Computed values

HSE06+BSE predicts that CH3N3O2Se (space group P-1) has an EB of the lowest-lying direct exciton of 3.078 eV and a spectral position of the lowest-energy bright exciton of 3.213 eV.

G0W0+BSE predicts that AgRbF6 (space group R-3) has an EB of the lowest-lying direct exciton of 4.167 eV and a spectral position of the lowest-energy bright exciton of 4.446 eV.

G0W0+BSE gives CSe2 (space group Pa-3) an EB of the lowest-lying direct exciton of 1.768 eV, a spectral position of the lowest-energy bright exciton of 2.871 eV and an index of refraction n at a wavelength of 589 nm accounting for electron-hole attraction of 2.075.

HSE06+BSE gives MgHF (space group Ima2) an EB of the lowest-lying direct exciton of 1.031 eV, a spectral position of the lowest-energy bright exciton of 5.207 eV and an index of refraction n at a wavelength of 589 nm accounting for electron-hole attraction of 1.742.

HSE06+BSE predicts that C2F6Zn (space group P21/c) (P = 2 GPa) has an EB of the lowest-lying direct exciton of 2.344 eV, a spectral position of the lowest-energy bright exciton of 5.580 eV and an index of refraction n at a wavelength of 589 nm accounting for electron-hole attraction of 1.590.

HSE06+BSE gives CCl2F2 (space group Fdd2) (at 4 GPa) an EB of the lowest-lying direct exciton of 2.851 eV and an index of refraction n at a wavelength of 589 nm accounting for electron-hole attraction of 1.710.

HSE06+BSE predicts that C8H16N2O8S2 (space group P-1) has an EB of the lowest-lying direct exciton of 2.931 eV.

HSE06+BSE gives CAuClSe (space group Cmcm) an EB of the lowest-lying direct exciton of 1.248 eV and a spectral position of the lowest-energy bright exciton of 2.111 eV.